{"compound": "gas-phase reaction MoOF3 → MoOF2 + F", "method": "r2SCAN-D4//PBE0-D3(BJ)", "bond dissociation enthalpy at 298 K [kJ/mol]": 471.1}